Computed values

Zn 2p3/2 core electrons in Zn₄CdTe₄Se in Imm2 was studied in DFT-HSE06, where its core-level-to-VBM binding energy difference equals 1018.64 eV.
Se 3d5/2 core electrons in Ga₂Cu₂SeS₃ in C2 was studied in DFT-HSE06, where its core-level-to-VBM binding energy difference equals 53.33 eV.
Within DFT-r2SCAN, the In 3d core level of ZnInAlO4 in Cmcm (reference: indium, in space group 139) is found to have a core-level-to-VBM binding energy difference of 443.10 eV, a core-level binding energy shift of -0.80 eV, an initial-state BE shift of -2.69 eV and a BE shift due to core-hole screening of 1.89 eV.
Within DFT-HSE06, the Te 3d5/2 core level of Te2O5 in P21 is found to have a core-level-to-VBM binding energy difference of 571.18 eV.
Zn 2p3/2 core electrons in Mo₃Zn₂O₈ in P6₃mc was studied in r2SCAN+U, where its core-level-to-VBM binding energy difference equals 1022.74 eV.
S 2p3/2 core electrons in 1T-PtS₂ was studied in DFT-HSE06, where its core-level-to-VBM binding energy difference equals 161.32 eV.
Within DFT-HSE06, Ga 2p3/2 core electrons in GaInZnO₄ in Cmcm is found to have a core-level-to-VBM binding energy difference of 1112.13 eV.
In 3d5/2 core electrons in MoInMgO₄ in Imma was studied in r2SCAN+U, where its core-level-to-VBM binding energy difference equals 443.45 eV.
The Al 2p3/2 core level of wurtzite AlN in P63mc was studied in DFT-HSE06, where its core-level-to-VBM binding energy difference equals 70.84 eV.
The O 1s core level of Mo2O3 in R-3c (reference: IrO2, in space group 136) was studied in DFT-r2SCAN, where its core-level-to-VBM binding energy difference equals 530.68 eV, its core-level binding energy shift equals 0.68 eV, its initial-state BE shift equals -0.28 eV and its BE shift due to core-hole screening equals 0.96 eV.
O 1s core electrons in calcium ferrite-type In₂SrO₄ was studied in DFT-HSE06, where its core-level-to-VBM binding energy difference equals 526.26 eV.
Ca 2p3/2 core electrons in MoCa₆O₈ in I4/mmm was studied in DFT-HSE06, where its core-level-to-VBM binding energy difference equals 344.78 eV.
Zr 3d5/2 core electrons in 1T-ZrSe₂ in P3̄m1 was studied in DFT-HSE06, where its core-level-to-VBM binding energy difference equals 179.45 eV.
Within DFT-r2SCAN, Se 3d core electrons in Ga₂Cu₂Se₃S in C2 (reference: 2H-NbSe2, in space group 194) is found to have a core-level-to-VBM binding energy difference of 54.52 eV, a core-level binding energy shift of 1.42 eV, an initial-state BE shift of 0.83 eV and a BE shift due to core-hole screening of 0.59 eV.
Within DFT-HSE06, the O 1s core level of CaMoO4 in C2/m is found to have a core-level-to-VBM binding energy difference of 526.61 eV.
Within DFT-r2SCAN, the P 2p core level of CuPt-ordered InGaP2 in R3m (reference: CoP, in space group 62) is found to have a core-level-to-VBM binding energy difference of 127.89 eV, a core-level binding energy shift of -1.61 eV, an initial-state BE shift of -1.98 eV and a BE shift due to core-hole screening of 0.37 eV.